Calculated properties

| Compound | Case | Method | Remark | Energy change on moving the solute from a substitutional site in bulk Ru to the segregation site [eV] |
|---|---|---|---|---|
| hcp Ru (11-23)[1-100] symmetric tilt grain boundary containing Co | one solute per 0.83 nm² of GB, occupying the most loosely packed Ru site | DFT-r2SCAN | this method missed its lab check | -0.30 |